Calculated properties

| formula | space group | system | method | result |
|---|---|---|---|---|
| cubic iron germanide (Fe13Ge3) | Pm-3m, #221 | uniaxially strained by +1.5% along [110], zero transverse strain | HSEsol | density of electronic states g(E) within roughly 0.4 eV on either side of the Fermi level 0.344 states/eV per atom; spin polarisation in the vicinity of the Fermi level -32.40 %; largest single-site spin moment (m_max) 3.089 Bohr magnetons |
| rhombohedral Zr-Ti-Sn compound ZrTi6Sn4 | R-3m, #166 | (0001) in-plane biaxial strain of -2% | PBEsol | density of electronic states g(E) within roughly 0.4 eV on either side of the Fermi level 0.989 states/eV per atom; E_strained − E_unstrained 13.10 meV/atom; average in-plane stress (tensile positive) -5.650 GPa |
| Fe3RuNi8 | C2/m | - | LDA | density of electronic states g(E) within roughly 0.4 eV on either side of the Fermi level 1.182 states/eV per atom; spin polarisation in the vicinity of the Fermi level -27.77 %; largest single-site spin moment (m_max) 2.638 Bohr magnetons |
| TiNiAl6 | C2/m | C2/m order with 50% unlike pairs | BLYP | density of electronic states g(E) within roughly 0.4 eV on either side of the Fermi level 0.435 states/eV per atom |
| orthorhombic Ti-Ag compound Ti2Ag | Fmmm, #69 | - | PBEsol | density of electronic states g(E) within roughly 0.4 eV on either side of the Fermi level 0.807 states/eV per atom |
| Ba2Au3P3 | Immm | - | HSE06 | density of electronic states g(E) within roughly 0.4 eV on either side of the Fermi level 0.247 states/eV per atom |
| tetragonal Ga-Mn-Ir compound GaMnIr2 | P4/mmm, #123 | 120° spiral magnetic order | LDA | density of electronic states g(E) within roughly 0.4 eV on either side of the Fermi level 0.530 states/eV per atom; largest single-site spin moment (m_max) 3.304 Bohr magnetons; energy relative to the solution from a ferromagnetic initial guess 22.23 meV per Mn atom |
| monoclinic Cu2SiSe3 | Cm, #8 | - | WC | density of electronic states g(E) within roughly 0.4 eV on either side of the Fermi level 0.146 states/eV per atom |
| trigonal zirconium chromium gallium carbide (ZrCrGaC) | P3m1, #156 | - | HSE06 | density of electronic states g(E) within roughly 0.4 eV on either side of the Fermi level 0.244 states/eV per atom; spin polarisation in the vicinity of the Fermi level -9.50 %; largest single-site spin moment (m_max) 2.489 Bohr magnetons |
| monoclinic copper tungsten sulfide (CuWS4) | P2/c, #13 | - | PBEsol+SOC | density of electronic states g(E) within roughly 0.4 eV on either side of the Fermi level 0.494 states/eV per atom |
| monoclinic Y6Sb5S | C2/m, #12 | - | r2SCAN-L | density of electronic states g(E) within roughly 0.4 eV on either side of the Fermi level 0.211 states/eV per atom |
| MnOs6Ga6 | Immm | - | r2SCAN | density of electronic states g(E) within roughly 0.4 eV on either side of the Fermi level 0.652 states/eV per atom; spin polarisation in the vicinity of the Fermi level 13.63 %; largest single-site spin moment (m_max) 4.307 Bohr magnetons |
| trigonal Sn7Si2C3 | P3m1, #156 | - | HSE06 | density of electronic states g(E) within roughly 0.4 eV on either side of the Fermi level 0.306 states/eV per atom |
| trigonal GaAlCu3NiHf2 | P3m1, #156 | - | LDA | density of electronic states g(E) within roughly 0.4 eV on either side of the Fermi level 0.433 states/eV per atom |
| orthorhombic gold germanide (Au3Ge) | Pmmn, #59 | - | SCAN | density of electronic states g(E) within roughly 0.4 eV on either side of the Fermi level 0.263 states/eV per atom |
| rhombohedral ruthenium cobalt nickel silicide (RuCoNi2Si8) | R-3m, #166 | under an applied pressure of 6 GPa | BEEF-vdW | density of electronic states g(E) within roughly 0.4 eV on either side of the Fermi level 0.269 states/eV per atom |
| orthorhombic Co-Rh-Cu-Al compound CoRh3Cu4Al8 | Imm2, #44 | (001) in-plane biaxial strain of +1.5% | HSE06 | density of electronic states g(E) within roughly 0.4 eV on either side of the Fermi level 0.087 states/eV per atom |
| orthorhombic Fe-Co-Pt compound FeCoPt | Pnma, #62 | - | vdW-DF-cx | density of electronic states g(E) within roughly 0.4 eV on either side of the Fermi level 1.211 states/eV per atom; spin polarisation in the vicinity of the Fermi level -30.97 %; largest single-site spin moment (m_max) 2.646 Bohr magnetons |
| monoclinic hafnium tantalum niobium boride (HfTaNb4B8) | C2/m, #12 | +2.25% (001) biaxial strain, out-of-plane dimension fixed | r2SCAN | density of electronic states g(E) within roughly 0.4 eV on either side of the Fermi level 0.253 states/eV per atom; E_strained − E_unstrained 22.49 meV/atom; average in-plane stress (tensile positive) 14.47 GPa |
| monoclinic Mn-Fe-Co-Ni compound Mn3Fe3Co2Ni4 | P2/m, #10 | - | r2SCAN | density of electronic states g(E) within roughly 0.4 eV on either side of the Fermi level 0.482 states/eV per atom; spin polarisation in the vicinity of the Fermi level -46.34 %; largest single-site spin moment (m_max) 3.562 Bohr magnetons |
| trigonal hafnium aluminum niobium nitride (HfAlNbN3) | P-3m1, #164 | P-3m1 atomic arrangement with 0% mixed pairs | HSE12s | density of electronic states g(E) within roughly 0.4 eV on either side of the Fermi level 0.234 states/eV per atom |
| monoclinic Cr4CP3 | C2, #5 | - | optB88-vdW | density of electronic states g(E) within roughly 0.4 eV on either side of the Fermi level 0.701 states/eV per atom |
| rhombohedral americium antimonide (AmSb) | R-3m, #166 | - | PBEsol | density of electronic states g(E) within roughly 0.4 eV on either side of the Fermi level 2.296 states/eV per atom; largest single-site spin moment (m_max) 6.213 Bohr magnetons |
| tetragonal Pt-Ni-Zn compound Pt2NiZn | I4/mmm, #139 | FM | HSE06 | density of electronic states g(E) within roughly 0.4 eV on either side of the Fermi level 0.211 states/eV per atom; spin polarisation in the vicinity of the Fermi level -4.60 %; largest single-site spin moment (m_max) 1.329 Bohr magnetons |